{"formula": "Hf2PtS3Se3", "sg": "Cm, No. 8", "xc": "r2SCAN+rVV10", "remark": "doubtful", "electron effective mass m* [m₀]": 0.98}
{"formula": "ordered ZnS0.75Te0.25", "sg": "I-42m, No. 121", "xc": "PBEsol", "electron effective mass m* [m₀]": 0.15}
{"formula": "Cd5S4Se", "sg": "I-4", "xc": "r2SCAN", "electron effective mass m* [m₀]": 0.14}
{"formula": "ordered Zn0.5Cd0.5S0.25Se0.25Te0.5", "sg": "Amm2, No. 38", "xc": "PBEsol", "electron effective mass m* [m₀]": 0.07}
{"formula": "AuGaBrI3", "sg": "P1, No. 1", "xc": "HSEsol", "electron effective mass m* [m₀]": 0.38}
{"formula": "HgPF6Br", "sg": "P1, No. 1", "xc": "GLLB-SC", "electron effective mass m* [m₀]": 0.50}
{"formula": "USOCl2", "sg": "R3m", "xc": "HSE06+D3(BJ)", "electron effective mass m* [m₀]": 4.53}
{"formula": "NaAlPo2", "sg": "I4/mcm", "xc": "r2SCAN", "electron effective mass m* [m₀]": 0.27}
{"formula": "BaCaSnAsP", "sg": "Cmc21, No. 36", "xc": "r2SCAN", "electron effective mass m* [m₀]": 0.33}
{"formula": "InGaAl2P2Sb2", "sg": "Cm", "xc": "r2SCAN+SOC", "remark": "doubtful: the gap is so narrow that the bands may be inverted", "electron effective mass m* [m₀]": 0.28}
{"formula": "ordered Mg0.25Hg0.25Zn0.5Te0.5Se0.5", "sg": "C2, No. 5", "xc": "r2SCAN", "electron effective mass m* [m₀]": 0.12}
{"formula": "Sn2ZnO3", "sg": "Pmmn, No. 59", "xc": "LDA", "electron effective mass m* [m₀]": 0.35}
{"formula": "Mg2Pb2SnS5", "sg": "R3m, No. 160", "xc": "PBEsol", "remark": "doubtful: the gap is so narrow that the bands may be inverted", "electron effective mass m* [m₀]": 0.29}
{"formula": "PbSbO2I", "sg": "P21/m, No. 11", "xc": "HSEsol", "remark": "doubtful", "electron effective mass m* [m₀]": 0.69}
{"formula": "ordered AgAl0.5Ga0.5S0.5Te1.5", "sg": "P1, No. 1", "xc": "r2SCAN", "electron effective mass m* [m₀]": 0.14}
{"formula": "Ti3Fe2Ru4Si3", "sg": "Imm2, No. 44", "xc": "r2SCAN+rVV10", "remark": "doubtful", "electron effective mass m* [m₀]": 0.46}
{"formula": "Rb2SbF5", "sg": "Cmcm, No. 63", "xc": "LDA", "electron effective mass m* [m₀]": 1.09}
{"formula": "AlGaP2Te4Se4", "sg": "P1", "xc": "vdW-DF3-opt1", "remark": "doubtful: it relaxed to a cell whose proportions differ from the given one's by over 8%", "electron effective mass m* [m₀]": 0.62}
{"formula": "ZrSSe", "sg": "Pmn21, No. 31", "xc": "rVV10", "electron effective mass m* [m₀]": 1.05}
{"formula": "Janus SnSSe", "sg": "P3m1, No. 156", "case": "2D form, 3 layers", "xc": "GLLB-SC", "electron effective mass m* [m₀]": 0.37}
{"formula": "Mg4Zn2S4TeSe", "sg": "Cm, No. 8", "xc": "vdW-DF2", "electron effective mass m* [m₀]": 0.20}
{"formula": "ThSe2Cl2", "sg": "C2/m, No. 12", "xc": "MGGAC", "electron effective mass m* [m₀]": 0.50}
{"formula": "CaZnO2", "sg": "Pmmn, No. 59", "xc": "optB88-vdW+U", "electron effective mass m* [m₀]": 0.32}
{"formula": "HfNAt", "sg": "Pmmn, No. 59", "case": "2D form, 2 layers", "xc": "SCAN+rVV10", "electron effective mass m* [m₀]": 0.26}